SrPt3Ge2 (P6/mmm); DFT-r2SCAN; reflectance (450 nm): 43 %; reflectance (550 nm): 57 %; reflectance (633 nm): 60 %; reflectance (650 nm): 60 %
B1 Ni2 Ru1 Y1 (P4/mmm); DFT-r2SCAN; reflectance (450 nm): 52 %; reflectance (550 nm): 56 %; reflectance (633 nm): 57 %; reflectance (650 nm): 56 %
Ba1 Ge3 (I4/mmm); DFT-r2SCAN; reflectance (450 nm): 53 %; reflectance (550 nm): 58 %; reflectance (633 nm): 59 %; reflectance (650 nm): 60 %
ZrNi4Cu (F-43m); DFT-r2SCAN; reflectance (450 nm): 52 %; reflectance (550 nm): 60 %; reflectance (633 nm): 69 %; reflectance (650 nm): 69 %
Mo2 O6 V1 (P4₂/mnm); r²SCAN+U; reflectance (450 nm): 16 %; reflectance (550 nm): 12 %; reflectance (633 nm): 15 %; reflectance (650 nm): 17 %
CaIrPt (Imma); DFT-r2SCAN; reflectance (450 nm): 64 %; reflectance (550 nm): 63 %; reflectance (633 nm): 69 %; reflectance (650 nm): 69 %
Y2CuZn2 (Immm); DFT-r2SCAN; reflectance (450 nm): 50 %; reflectance (550 nm): 65 %; reflectance (633 nm): 64 %; reflectance (650 nm): 65 %
CaRhGe3 (Cmmm); DFT-r2SCAN; reflectance (450 nm): 43 %; reflectance (550 nm): 39 %; reflectance (633 nm): 43 %; reflectance (650 nm): 45 %